Simulation summary

SiO2 (space group P-1, no. 2), substitutional bismuth on the silicon site (site 1 of 2), site fraction 1/12 by PBE => net spin moment of the cell 1 μB, largest spin moment on one atom 0.217 μB
ordered Hg0.5Zn0.5Se (space group R3m, no. 160), neutral mercury antisite on the zinc site, 28-atom cell, chemical potentials of the pure elements by r2SCAN => defect formation energy 1.10 eV
ordered Sn0.25Si0.75 (space group Cmcm, no. 63), (001) slab, H-passivated thin film, t = 4.0 Å by PBEsol => electron affinity 3.04 eV
MgZn4O5 (space group R3m), N substituting for O (site 4 of 5), 6.67% N by PBEsol+D3(BJ) => net spin moment of the cell 1 μB, largest spin moment on one atom 0.582 μB